First-principles data

1. Ni2AgSn (Ama2): MS0 calculated energy gap 0.00 eV
2. ordered PbS0.2Se0.8 (I4/m), (100) surface plane, film 9.6 angstroms in thickness: WC calculated energy gap 0.99 eV